DFT results

rutile MgF₂ (P4₂/mnm), (001)-oriented surface, t_film = 6.2 Å by GGA-PBE -> valence band maximum below the vacuum level 8.3 eV
ordered Ga₀.₈Al₀.₂P₀.₂As₀.₈ (Imm2), (100)-oriented surface, t_film = 6.0 Å by GGA-PBEsol -> electron affinity χ 5.0 eV
ordered CuInS₀.₅Te₁.₅ (C2) by PET-MAD-S 1.6 (machine-learned potential) -> modulus of rigidity (Hill average) 20.40 GPa, Young's modulus E in the Hill approximation 54.10 GPa, highest Γ-point phonon frequency of the simulation cell 276.9 cm⁻¹
W3MoO12 (P4mm) by GGA-PBEsol -> lattice parameter along the a axis 5.321 Å, lattice parameter c 7.876 Å
Bi₂SbAsS₄I₄ (Pm) by PBE+D3(BJ) -> V/N 29 A^3/atom
ordered Sn₀.₅Si₀.₃₇₅Ge₀.₁₂₅O₂ (Imm2), neutral Sn vacancy (VSn) (site 3 of 4), 24-atom cell, chemical potentials of the pure elements by WC (remark: doubtful: it includes the strain energy of another functional's geometry) -> energy of formation 10.2 eV
RuMo (P6̄m2), (112̄0)-oriented surface, t_film = 8.2 Å by SevenNet-0 (machine-learned potential) -> surface energy per unit area 2.9 J m⁻²
Bi₅Pt₄P₃ (R3) by HSE -> calculated energy band gap 0.0 eV